Simulation summary

We ran Boltzmann equation in PET-MAD, on a structure that the potential relaxed and DFT didn't on CaIBr (P2₁/c) (temperature: 300) and found that its share of the lattice thermal conductivity that is tunnelling between modes at 300 K by the Boltzmann equation in a learned potential is 18 %, its share of the heat-carrying phonons' scattering that is by four-phonon collisions at 300 K by the Boltzmann equation in a learned potential is 7 % and its free path beyond which half of the heat is carried at 300 K by the Boltzmann equation in a learned potential is 13.2 nm.
When YSc₂Te₃ (P6₃/mmc) is calculated with r2SCAN, the energy of formation is -1.4 eV/atom.
We ran PBEsol on Pd3Sn2Se2 (R-3m) and found that its energy of formation is -0.4 eV/atom.
We ran r2SCAN on PbSb₂O₆ (P3̄1m) and found that its hole mass in the heaviest direction is 0.93 mₑ, its holes' distance to the next band at their edge is 1.51 eV, its electrons' least distance to the next band, among the states near their edge is 2.78 eV and its holes' least distance to the next band, among the states near their edge is 1.33 eV.
We ran r2SCAN on CuScO₂ (P2/c) and found that its electronic permittivity is 5.40, its lowest optical vibration at Γ is 79 cm⁻¹ and its highest vibration at Γ, with the longitudinal shift is 690 cm⁻¹.
We ran PBEsol, harmonic on Cu₃PoS₃Cl (R3m) (element: Cu) and found that its root-mean-square displacement of Cu along one axis at 298 K by PBEsol is 0.183 Å.
When BaSrPt (Pnma) is calculated with r2SCAN, the width of the clear window above the lowest plasmon is 0.00 eV, the width of the hyperbolic range of photon energy is 0.00 eV, the chroma C* is 35, the lightness L* is 76, the redness a* is 2 and the yellowness b* is 35.
When Sc₂CuAl (Fm3̄m) is calculated with r2SCAN, the net moment is 0.0 μB/atom.
When Ag3SCl (R3) is calculated with r²SCAN+rVV10, the energy above competing phases is 27 meV/atom.
When Ca₂PdH₄ (I4/mmm) is calculated with r2SCAN, the computed band gap is 0.0 eV.
When NOF₃ (P6₃mc) is calculated with the Bethe-Salpeter equation for an X-ray absorption spectrum (on r²SCAN's bands), the cross-section at the first peak of the F K edge by the Bethe-Salpeter equation is 4.460 Mb.
When Bi₂Cd₂S₃I₄ (P3̄m1) is calculated with r²SCAN+D4, averaged at 300 K, the mean hole mass is 2.06 mₑ.